CuCdInO3 (P3m1) by WC -> N(E) within ~0.2 eV of EF 0.365 states/eV per atom